At the r2SCAN level, Cu3Au-type ScIr<sub>3</sub> shows a density of 17.16 g/cm³, a cohesive energy of 7.01 eV/atom and a states at Fermi level of 1.07 per eV per atom. At the r2SCAN level, YbVO4 (I41/a) shows a density of 7.00 g/cm³, an energy above competing phases of -172 meV/atom and a cohesive energy of 6.07 eV/atom. According to PBE, In<sub>4</sub>SiS<sub>4</sub> (P-42<sub>1</sub>c, No. 114) has a density of 3.81 g/cm³, an energy above competing phases of 50 meV/atom and a cohesive energy of 3.32 eV/atom. At the r2SCAN level, Li9Mn4Ti3O16 (P-1) shows a density of 3.88 g/cm³, an energy above competing phases of 47 meV/atom, a cohesive energy of 5.22 eV/atom and a states at Fermi level of 0.19 per eV per atom. At the PBE level, PbNdO<sub>2</sub>I (Cmcm, No. 63) shows a density of 7.11 g/cm³ and an energy above competing phases of 66 meV/atom. According to PBE, ScSiS<sub>3</sub> (R-3, No. 148) (no spin) has a density of 2.27 g/cm³ and a cohesive energy of 4.80 eV/atom. At the r2SCAN level, Na<sub>2</sub>Cu<sub>2</sub>ZnTe<sub>3</sub> (P6<sub>3</sub>mc, No. 186) shows a density of 5.14 g/cm³, an energy above competing phases of 35 meV/atom and a cohesive energy of 2.85 eV/atom. At the r2SCAN level, TaPtIn (F-43m, No. 216) shows a density of 13.52 g/cm³, an energy above competing phases of 66 meV/atom and a cohesive energy of 5.82 eV/atom. According to r2SCAN, α-NaNH2 (Fddd) has a density of 1.44 g/cm³, an energy above competing phases of -84 meV/atom and a cohesive energy of 3.05 eV/atom. Experimentally, it has a density of 1.39 g/cm³ (orthorhombic). According to r²SCAN+U, NiSO<sub>4</sub>·H<sub>2</sub>O (C2/c, No. 15) has a density of 3.34 g/cm³ and an energy above competing phases of -32 meV/atom. Experiment gives it a density of 3.357 g/cm³ (monoclinic, 293 K, X-ray density, powder X-ray diffraction). According to r²SCAN+rVV10, tolbachite (copper(II) chloride) has a density of 3.51 g/cm³ and a cohesive energy of 3.06 eV/atom. Experimentally, it has a density of 3386 kg/m³ (298 K) and a cohesive energy of 192.4 kcal/mol, or 2.781 eV per atom (298 K). According to r2SCAN, NaGaPb<sub>2</sub> (P2/m, No. 10) has a density of 7.92 g/cm³, a cohesive energy of 2.41 eV/atom and a states at Fermi level of 0.404 per eV per atom.